Computed values

With HSEsol, we obtain for a (110) film of MoPtPd (about 11 Å thick (on the ordered crystal's own axes), with Au for the outermost Pd) an electronic density of states near the Fermi level (within about 0.2 eV) of 0.466 states/eV per atom.
With TM, we obtain for a neutral Ta vacancy in Ca2TaPt3Si4 [P-4m2] (40-atom cell) an electronic density of states near the Fermi level (within about 0.4 eV) of 0.441 states/eV per atom.
With HISS, we obtain for the (001) surface of KAs [P212121] (17.3 Å film) a theoretical direct band gap of 1.475 eV.
Calculations on the RuNi (11$\bar{2}$0) surface [No. 156] (3.9 Å film) with r2SCAN yield a work function Φ of 4.19 eV.
With rVV10, we obtain for As$_{Se}$ in 2H-niobium(IV) selenide (1 in 16) (remark: doubtful: the cell isn't fully relaxed) an electronic density of states near the Fermi level (within about 0.4 eV) of 0.763 states/eV per atom.
Calculations on Va$_{Ga}^{0}$ (next to 3 N and 1 P) in Ga$_{6}$N$_{2}$P$_{3}$As [No. 156] (48-atom cell) with PBEsol (remark: doubtful: the moment doesn't fit the electron count, so bands are partly filled on this k-mesh) yield a net spin magnetization integrated over the cell of 0.821 Bohr magnetons and a maximum atom-resolved spin moment of 0.350 Bohr magnetons.
Calculations on W$_{Cr}$ in trichromium dicarbide [No. 167] (1 in 24) with r2SCAN (remark: doubtful: the cells may be in different spin or electronic states, so their differences needn't come from the stated change) yield a substitution energy of 0.00 eV.
Calculations on a neutral W vacancy in WMo2Ru5 [Fmm2] (32-atom cell, from the pure elements) with PBEsol yield a ΔE$_{f}$ of 3.33 eV.
Calculations on Va$_{Ge}^{0}$ (site 2 of 2) in 4H-germanium carbide [No. 186] (32-atom cell, Ge-rich) with LDA (remark: doubtful: it includes the strain energy of another functional's geometry) yield a ΔE$_{f}$ of 6.72 eV.
Calculations on YGa$_{4}$ScN$_{6}$ [No. 12] with PET-MAD-S 1.6 (machine-learned potential) yield a bulk modulus of 214 GPa.
With HSE06, we obtain for the ordered Ga$_{0.4}$Al$_{0.6}$Sb (100) surface [No. 119] (6.5 Å film) an IP of 5.17 eV.
With r2SCAN, we obtain for Ge$_{Bi}$ in Ni$_{5}$GaBi [No. 123] (1 in 4) an a-axis length of 3.596 Å, a length of lattice vector c of 7.088 Å, a mean distance between the dopant and its 8 nearest neighbours of 2.502 Å and a volume change per atom of -2.510 %.
With PBEsol, we obtain for Sn$_{Cr}$ in NbCrN [No. 129] (1 in 8) an electronic density of states near the Fermi level (within about 0.4 eV) of 0.469 states/eV per atom.
Calculations on CaMg3Mo4O16 [C2] with MS2 yield an effective mass of electrons of 3.03 m_0.
Calculations on Ag$_{Cu}$ in ScAuCuGa [No. 216] (1 in 8) with r²SCAN+SOC yield an electronic density of states near the Fermi level (within about 0.4 eV) of 0.332 states/eV per atom.
Calculations on the (110) surface of Sc3Ru2Ni [P4/mmm] (6.7 Å film) with vdW-DF3-opt2 yield a theoretical energy gap of 0.00 eV.
Calculations on ordered CuTe$_{0.5}$Se$_{1.5}$ [No. 9] with PBEsol (remark: doubtful: the gap is so narrow that the bands may be inverted) yield a direction-averaged hole mass m$_{h}$ (harmonic mean) of 0.564 m_0.
With r2SCAN, we obtain for Va$_{Ca}^{0}$ (20-fold site) in Ca$_{3}$PtZn$_{8}$ [No. 166] (48-atom cell) an average outward displacement of the defect's nearest neighbors of -0.068 Å and a largest displacement of a host atom of 0.320 Å.
Calculations on the CsBiN (010) surface [No. 12] (8.1 Å film) with HSE12s+SOC yield an electronic density of states near the Fermi level (within about 0.2 eV) of 0.500 states/eV per atom.
Calculations on the Ag$_{7}$Zn$_{2}$Ga$_{2}$ (010) surface [No. 44] (11.7 Å film) with vdW-DF2 (remark: doubtful: it includes the strain energy of another functional's geometry) yield a γ$_{surf}$ of 0.30 J/m^2.
Calculations on a (010)-oriented film of PtNi$_{2}$ (about 11 Å thick, with Pd for the outermost Ni) with LDA yield a theoretical energy gap of 0.00 eV.
With PET-OMat-S (machine-learned potential), we obtain for Ag2HgSiSTe3 [Cm] an average volume per atom of 30.4 Å³/atom.
With HSE06, we obtain for the RbKMgH$_{4}$ (100) surface [No. 107] (4.1 Å film) a γ$_{surf}$ of 0.29 J/m^2.
With PBEsol, we obtain for the Nb$_{4}$Sn$_{3}$ (101) surface [No. 139] (7.0 Å film) a work function Φ of 3.78 eV.
With SevenNet-0 (machine-learned potential), we obtain for S$_{O}$ (site 3 of 4) in yttrium indate [No. 185] (1 in 18) a substitution energy of 3.30 eV.
Calculations on Sc$_{3}$TaNb$_{2}$C$_{6}$ [No. 12] with HSE06 yield a theoretical energy gap of 0.00 eV.
Calculations on the (001) surface of Ti3Cr2N5 [Immm] (7.3 Å film) with r2SCAN yield a γ$_{surf}$ of 2.86 J/m^2.
Calculations on the CdHg$_{4}$STe$_{4}$ (010) surface [No. 44] (11.3 Å film) with TASK yield an E$_{vac}$ − E$_{CBM}$ of 3.83 eV.
With PBEsol, we obtain for the Ba$_{3}$Al$_{2}$Sn$_{2}$ (100) surface [No. 71] (6.9 Å film) a γ$_{surf}$ of 0.77 J/m^2.
Calculations on Lu$_{Ti}$ in Ti$_{3}$Sn [No. 221] (1 in 24) with PBEsol yield a substitution energy of 0.35 eV.
Calculations on the ScBN$_{2}$ (11$\bar{2}$0) surface [No. 156] (6.1 Å film) with HSE06 yield an E$_{vac}$ − E$_{CBM}$ of 1.27 eV.
With PBEsol, we obtain for Mg$_{3}$Ga [No. 63] an a-axis length of 3.299 Å, a unit-cell parameter b of 11.19 Å, a length of lattice vector c of 8.843 Å, a density ρ of 2.904 g/cm³, a mean nearest-neighbour (NN) spacing of 2.842 Å and a mean bond length at the Mg site for 12-fold coordination of 3.113 Å.